Compound & Symmetry & System & Theory & Remark & Result \\
\hline
La2PdZnP2O2 & P-4m2 & - & TM & - & V/N 17.3 Å^3/atom \\
double perovskite La2LiO6Ta & - & at 6 GPa & r2SCAN+D3(BJ)-ATM & - & m_e* 1.90 m_0 \\
rhombohedral La4O12Ti3 & R-3 & applied [11-20]–[1-100] shear of +1.8% & PBEsol & - & m_e* 1.54 m_0 \\
hexagonal CaGeHg & P6_3mc & - & LDA (VWN) & - & density of states within about 0.2 eV of the Fermi energy 0.149 states/eV per atom \\
rhombohedral Cu6Ni & R-3 & - & PBEsol & - & lowest zone-centre optic mode frequency (negative when imaginary) 152.2 cm⁻¹ \\
rhombohedral Co3Ge3NiSi & R3 & - & MGGAC & - & density of states within about 0.2 eV of the Fermi energy 0.406 states/eV per atom \\
tetragonal AgCrZr2 & P4/mmm & - & RPA@r2SCAN & - & formation energy 0.05 eV atom⁻¹ \\
HfFeHg4 & F-43m & - & mBEEF & - & V/N 20.5 Å^3/atom \\
Ga2AlP3 & F222 & - & r2SCAN-L & doubtful: it includes the strain energy of another functional's geometry & formation energy 0.02 eV atom⁻¹ \\
rhombohedral F6NiRu & R-3 & - & r2SCAN & - & density of states within about 0.2 eV of the Fermi energy 0.632 states/eV per atom; spin polarization near the Fermi level -100 %; largest on-site spin moment 1.758 μB \\
tetragonal Ge2NbNi & P4/nmm & spins antiparallel between neighbouring (001) planes & PBEsol & - & V/N 14.6 Å^3/atom \\
SnC9Si2 & P-4m2 & +1.2% uniaxial strain along [110] & r2SCAN-L & - & theoretical E_g 0.00 eV \\